Simulation summary

crystal  system  functional  remark  C 1s XPS peak position on a binding-energy scale zeroed at the adsorbate-free surface's vacuum level and calibrated with one measured line [eV]
amorphous SiO2 surface at a coverage of 4.1 OH per nm²  C atom (in C6H16NSi; bonded to 3 H and C; one of 2 alike) of the adsorbed product of the step O-H* + SiMe3(NEt2) → O-SiMe2(NEt2)* + CH4, adsorption density 0.69 nm⁻²  HSE06 ΔSCF on r²SCAN+rVV10 geometries  its lab check passed, but had no case like this; one small patch, and a learned potential made the glass; the surface is metastable, as it has a lower form; the product may have lower forms  290.06